{"formula": "rhombohedral Ca-Au compound Ca3Au4", "sg": "R-3", "case": "Zn atom occupying an Au lattice site (site 1 of 3), 1-in-16 replacement", "xc": "PBEsol", "electronic density of states near the Fermi level (within about 0.4 eV) [states/eV per atom]": 0.441}
{"formula": "orthorhombic Nb-Zr-V-Cr compound Nb6Zr2VCr3", "sg": "Cmmm", "xc": "HSE06", "electronic density of states near the Fermi level (within about 0.4 eV) [states/eV per atom]": 0.806, "enthalpy of mixing ΔH_mix from the P4/mmm end members Nb2VCr and Nb2ZrCr [meV atom⁻¹]": 42.84}
{"formula": "hexagonal titanium cadmium carbide Ti2CdC", "sg": "P63/mmc", "case": "neutral Ti vacancy, 32-atom supercell", "xc": "SOGGA", "electronic density of states near the Fermi level (within about 0.4 eV) [states/eV per atom]": 0.702}
{"formula": "URuB4", "sg": "Cmmm", "xc": "HSE06", "electronic density of states near the Fermi level (within about 0.4 eV) [states/eV per atom]": 0.338}
{"formula": "tetragonal Nb-Pt-Zn compound NbPt12Zn3", "sg": "P4/mmm", "case": "Al atom occupying a Pt lattice site (site 1 of 5), 1-in-24 replacement", "xc": "r2SCAN", "electronic density of states near the Fermi level (within about 0.4 eV) [states/eV per atom]": 0.616}
{"formula": "Sc2TiGa9", "sg": "P4/mmm", "xc": "rev-vdW-DF2", "electronic density of states near the Fermi level (within about 0.4 eV) [states/eV per atom]": 0.407}
{"formula": "tetragonal Pu-Pt-In compound Pu2Pt2In", "sg": "P4/mbm", "xc": "r2SCAN", "remark": "not the ground state", "electronic density of states near the Fermi level (within about 0.4 eV) [states/eV per atom]": 1.228, "DOS spin polarization near E_F [%]": 56.93, "maximum spin magnetic moment on a single atom [Bohr magnetons]": 5.010}
{"formula": "monoclinic Ta-Nb compound Ta2Nb9", "sg": "C2/m", "xc": "WC", "electronic density of states near the Fermi level (within about 0.4 eV) [states/eV per atom]": 1.426}
{"formula": "rhombohedral Ba-Ir-In compound BaIrIn2", "sg": "R3m", "case": "Sn atom occupying an In lattice site (site 2 of 2), 1-in-16 replacement", "xc": "PBEsol", "electronic density of states near the Fermi level (within about 0.4 eV) [states/eV per atom]": 0.547}
{"formula": "hexagonal niobium selenide Nb3Se4", "sg": "P63/m", "case": "Rh atom occupying a Nb lattice site, 1-in-12 replacement", "xc": "HSEsol", "electronic density of states near the Fermi level (within about 0.4 eV) [states/eV per atom]": 0.245}
{"formula": "cubic Ti-Fe-Co-Ga compound TiFeCoGa", "sg": "F-43m", "case": "neutral Fe vacancy, 32-atom supercell", "xc": "r2SCAN", "electronic density of states near the Fermi level (within about 0.4 eV) [states/eV per atom]": 0.364}
{"formula": "trigonal Hf3W3C4Si2", "sg": "P3m1", "case": "Nb atom occupying a Hf lattice site (site 2 of 3), dopant: Nb, 11.1%", "xc": "MS-B86bl", "remark": "doubtful: the cells may differ in a second way, such as a distortion that only some of them made, so their differences needn't come from the stated change", "electronic density of states near the Fermi level (within about 0.4 eV) [states/eV per atom]": 0.370}